DFT results

When ordered Hf1.5Zr1.5CN (space group R32) ((1+1) SL) is calculated with PBEsol, the density of states within about 0.4 eV of the Fermi level is 0.578 states/eV per atom.
When HfZrN2 (space group P-6m2) is calculated with PBE, the density of states within about 0.4 eV of the Fermi level is 0.258 states/eV per atom.
When Y2PtAuZn2 (space group P4mm) ((2+2) SL) is calculated with r²SCAN+rVV10 (remark: doubtful: the k-mesh, or the interpolation on it, may be too coarse), the density of states within about 0.4 eV of the Fermi level is 0.372 states/eV per atom.
We ran revTPSS on Hf3O (space group P6322) and found that its density of states within about 0.4 eV of the Fermi level is 0.539 states/eV per atom.
We ran PBE on Mg4ZnCdAs4 (space group P-4m2) (1 + 1 superlattice) and found that its density of states within about 0.4 eV of the Fermi level is 0.154 states/eV per atom.
When Zr3Nb3Hg2 (space group R32) ((1+1) SL) is calculated with PBE (remark: doubtful), the density of states within about 0.4 eV of the Fermi level is 1.016 states/eV per atom.
When ordered CdTe0.25S0.25Se0.5 (space group Cm) ((1+1) SL) is calculated with LAK, the density of states within about 0.4 eV of the Fermi level is 0.075 states/eV per atom.
We ran LDA on PtPdGe2 (space group Pmc21) and found that its density of states within about 0.4 eV of the Fermi level is 0.263 states/eV per atom.
We ran r2SCAN on MnPtTeSe (space group Pmma) ((1+1) SL) (remark: not the ground state) and found that its density of states within about 0.4 eV of the Fermi level is 0.498 states/eV per atom, its spin polarisation near the Fermi level is 1.80 % and its largest spin moment on one atom is 3.724 μB.
When HfTiGe2Si2 (space group P2) (2 + 2 superlattice) is calculated with PBE, the density of states within about 0.4 eV of the Fermi level is 0.344 states/eV per atom.
When In4N2SbAs (space group Pmm2) ((1+1) SL) is calculated with optB88-vdW, the density of states within about 0.4 eV of the Fermi level is 0.292 states/eV per atom.
We ran PBE+D3(BJ) on MoTaSe2S2 (space group P3m1) ((4+4) SL) (remark: doubtful) and found that its density of states within about 0.4 eV of the Fermi level is 0.367 states/eV per atom.
We ran PW91 on FeCoPt2B4 (space group Pm) and found that its density of states within about 0.4 eV of the Fermi level is 0.304 states/eV per atom.
We ran MS2 on ordered NiSi0.75Ge0.25 (space group Pm) and found that its density of states within about 0.4 eV of the Fermi level is 0.284 states/eV per atom.
When Hf4CN (space group P-421m) (2 + 2 superlattice) is calculated with PBE, the density of states within about 0.4 eV of the Fermi level is 0.476 states/eV per atom.
When TiMoC (space group P3m1) is calculated with PBEsol, the density of states within about 0.4 eV of the Fermi level is 0.613 states/eV per atom.
When ordered Ta0.5Nb0.5C (space group P-6m2) is calculated with PBE, the density of states within about 0.4 eV of the Fermi level is 0.763 states/eV per atom.
We ran PBEsol on La3Pb (space group Pm-3m) and found that its density of states within about 0.4 eV of the Fermi level is 1.214 states/eV per atom.
When HfWC (space group P3m1) is calculated with PBEsol, the density of states within about 0.4 eV of the Fermi level is 0.445 states/eV per atom.
When Hf2NbNiSi4 (space group Pm) is calculated with r2SCAN, the density of states within about 0.4 eV of the Fermi level is 0.414 states/eV per atom.
We ran LDA (VWN) on NbWS4 (space group P-6m2) (remark: doubtful) and found that its density of states within about 0.4 eV of the Fermi level is 0.361 states/eV per atom.
When RuPtNi2Ge4 (space group Pm) is calculated with r2SCAN, the density of states within about 0.4 eV of the Fermi level is 0.315 states/eV per atom.
We ran PBEsol on Ga3AlN2SbP (space group Pm) (2 + 2 superlattice) and found that its density of states within about 0.4 eV of the Fermi level is 0.182 states/eV per atom.
When WSiC2 (space group P63mc) is calculated with PBE, the density of states within about 0.4 eV of the Fermi level is 0.391 states/eV per atom.